DFT results

Within WC, a (10-10)-oriented MnNiTe2 surface in P-3m1 (thickness t = 7.0 Å) is found to have a density of states within about 0.2 eV of the Fermi energy of 0.646 states/eV per atom, an electron spin polarization in an energy window around EF of 19.42 % and a maximum local spin moment of 3.979 μB.
ordered ZnS0.2Se0.4Te0.4 in Cm was studied in DFT (PBEsol), where its lattice parameter a equals 7.056 angstrom, its b equals 4.074 angstrom and its c lattice constant equals 16.77 angstrom.
The (11-20) surface of CaZn2P2 in P-3m1 (8.0 Å film) was studied in WC, where its E_vac − E_CBM equals 2.91 eV.
Within LAK, a two-dimensional structure of BiSbSeS2 (remark: doubtful: it includes the strain energy of another functional's geometry) is found to have a mixing enthalpy ΔH_mix with respect to BiSbS3 and BiSbSe3 in the same 2D structure of 4.335 meV per atom.
Within r2SCAN meta-GGA, N at the O position (site 4 of 4) in ordered Mg0.25Zn0.75O in Pm (25% N doping) (remark: doubtful: the moment doesn't fit the electron count, so bands are partly filled on this k-mesh) is found to have a net spin magnetic moment per cell of 0.714 μB and a maximum local spin moment of 0.333 μB.
Within DFT (PBE), B at the C position (site 1 of 3) in ordered Hf0.8Zr0.2C in R-3m (6.67% B doping) is found to have a density of states within about 0.4 eV of the Fermi energy of 0.175 states/eV per atom.
ordered Hg0.25Zn0.75Se in Cm was studied in GLLB-SC, where its theoretical Eg equals 1.20 eV.
A neutral Pd vacancy (next to 2 Pd, 2 Pt and 6 Si) in IrPtPd2Si4 in Pm (cell size N_atoms = 32) was studied in r2SCAN meta-GGA, where its mean outward NN displacement Δr around the defect equals -0.072 angstrom and its displacement d_max of the most displaced host atom equals 0.195 angstrom.